Calculations on Ba₄YCo₃O₁₂ (Cm) with r2SCAN+U yield a Curie–Weiss temperature of 16 K.
Calculations on SrMn₂AsP (I4mm) with r²SCAN yield a Curie–Weiss temperature of -3030 K.